First-principles data

Q: What does r2SCAN give for Ca4Cu5Ag (C2/m, no. 12)?
A: The D_calc is 4.74 g/cm3, the cohesive energy is 3.19 eV per atom and the DOS at the Fermi level is 0.48 per eV per atom.

Q: What does r2SCAN give for W10Ge10Si9 (Amm2, no. 38)?
A: The compression modulus is 200 GPa.